According to r²SCAN, HfZnIn (P63/mmc) has a bulk modulus of 111 GPa. At the r2SCAN+rVV10 level, HfTiS4 (P2/m) shows an energy above hull of 18 meV/atom, a cohesive energy of 5.63 eV/atom, a density of 4.71 g/cm³ and a formation energy with spin-orbit coupling of -1.642 eV/atom. According to r²SCAN, CaAuZn (Pnma) has a states at the Fermi level per eV per atom of its element (Ca 3d) of 0.53, a states at the Fermi level per eV per atom of its element (Au 5d) of 0.053 and a states at the Fermi level per eV per atom of its element (Zn 3d) of 0.005. According to r²SCAN, Rh2PtIn (I4/mmm) has a mean Bader basin volume (Rh) of 15.5 Å³, a mean Bader basin volume (Pt) of 17.6 Å³ and a mean Bader basin volume (In) of 13.4 Å³. At the r²SCAN level, TaNbIrPt (Pmmm) shows a quadrupole coupling size (Nb) of 8.40 MHz and a highest NQR line (Nb) of 1.40 MHz. According to r²SCAN, Ti6Fe5Ni (Cmmm) has a formation energy of -0.24 eV/atom. At the r2SCAN+rVV10 level, Ba2TeI (R-3m) shows a nearest neighbours (Ba–Te) of 3.41 Å and a nearest neighbours (Ba–I) of 3.56 Å. According to r2SCAN+U, RbNiScF6 (Imma) has a distance to the next valence band of its spin of 0.08 eV.